Simulation summary

Within r2SCAN, Al3As2CuSe2 [P-4m2] is found to have an ε(0) of 9.6.

Within MS0, Sn2SrTe3 [P-3m1] is found to have a formation enthalpy of -0.73 eV/atom.

Ru5Ir [P-62m] was studied in r2SCAN (remark: doubtful), where its electronic density of states near the Fermi level (within about 0.2 eV) equals 0.741 states/eV per atom.

Within PET-OMAD-S (machine-learned potential), C2MoN2Zr3 [P-6m2] (remark: without LO-TO splitting) is found to have an ω_max(Γ) of 683 cm^-1.

Within PBE0, LiNbO3-type zinc metagermanate is found to have a theoretical electronic band gap of 4.41 eV.

KLiTe [P4/nmm] was studied in PBEsol (remark: doubtful), where its harmonic mean of the directional hole effective masses equals 0.611 m0.

Within HLE16, As3PSi2Sr2 [C2] (remark: doubtful) is found to have a conduction-band effective mass of 0.49 m0.

antimony selenoiodide [P63mc] was studied in HSE06+D3(BJ), where its theoretical min. direct gap equals 1.599 eV and its harmonic mean of the directional hole effective masses equals 0.698 m0.

Cd2NiRh [P4/mmm] was studied in PBEsol, where its cell volume per atom equals 15.2 Å³ per atom.

Within mTASK, Ag2HgS4Si [I-42m] is found to have a conduction-band effective mass of 0.27 m0.

Within vdW-DF-C09, Ba2Cd3Ge4Mg [C222] ((001) in-plane biaxial strain of +0.5%) (remark: doubtful) is found to have an electronic density of states near the Fermi level (within about 0.2 eV) of 0.343 states/eV per atom.

CuLaY [Cmcm] was studied in r2SCAN, where its formation enthalpy equals -0.06 eV/atom.